Calculated properties

crystal  case  functional  remark  tilt of the tails from the surface normal [degrees]
bare Pt(111)  ordered monolayer of the carboxylic acid C7H6O2 (R-COOH → RCOO* + ½ H2, R = phenyl), 3.75 molecules per nm², 1 per cell  rev-vdW-DF2  this kind of calculation missed its lab check; such tilts were far too large  10
adsorbate-free rutile-type SnO2(110)  ordered monolayer of the carboxylic acid C7HF5O2 (R-COOH → RCOO* + H*, R = pentafluorophenyl, H* on a surface anion), 2.33 molecules per nm², 1 per cell  rev-vdW-DF2  this kind of calculation missed its lab check; sensitive to the slab's thickness; such tilts were far too large  6
Nb(110) (clean surface)  ordered monolayer of the carboxylic acid C9H18O2 (R-COOH → RCOO* + ½ H2, R = octyl), 4.34 molecules per nm², 1 per cell  rev-vdW-DF2  this kind of calculation missed its lab check; such tilts were far too large; a carboxylate has bent over, and binds through its carbon too  39
bare Ag(111)  ordered monolayer of the phosphonic acid C11H23O3P (R-PO(OH)2 → RPO3H* + ½ H2, R = undec-10-enyl), 4.63 molecules per nm², 1 per cell  rev-vdW-DF2  this kind of calculation missed its lab check; such tilts were far too large  37
bare (001) surface of the monoclinic polymorph of HfO2  ordered monolayer of the thiol C6H5F9S (R-SH → RS* + H*, R = 1H,1H,2H,2H-perfluorohexyl, H* on a surface anion), 1.9 molecules per nm², 1 per cell  rev-vdW-DF2  this kind of calculation missed its lab check; such tilts were far too large; includes a rearrangement of the surface  70
Co(0001) (clean surface)  ordered monolayer of the phosphonic acid C7H9O3P (R-PO(OH)2 → RPO3H* + ½ H2, R = benzyl), 3.17 molecules per nm², 1 per cell  rev-vdW-DF2  this kind of calculation missed its lab check; such tilts were far too large  70
pristine ZrN(100)  ordered monolayer of the phosphonic acid C12H27O3P (R-PO(OH)2 → RPO3H* + ½ H2, R = dodecyl), 3.18 molecules per nm², 1 per cell  rev-vdW-DF2  this kind of calculation missed its lab check; such tilts were far too large  54
bare Ni(111)  ordered monolayer of the alkyne C10H18 (R-C≡CH → RCC* + ½ H2, R = octyl), 3.85 molecules per nm², 1 per cell  rev-vdW-DF2  this kind of calculation missed its lab check; such tilts were far too large  50